Computed values

Calculations on a Hf(0001) coating on β-YF3-structured YF₃(010) with r²SCAN+rVV10 with HSE06 band edges yield an n-type SBH of 2.94 eV.